* Cu3PS4 (space group Pmn21), +1.6% (001) biaxial strain: GGA-PBEsol (remark: doubtful) static dielectric constant 12
* Ag2HgSiS2Se2 (space group C2): rev-vdW-DF2 atomic volume 24 A^3/atom
* CdZn5S3Se3 (space group P3m1): GGA-PBEsol (remark: doubtful) static dielectric constant 10
* MgCu2Ga (space group P4/mmm): r2SCAN+D3(BJ) atomic volume 14 A^3/atom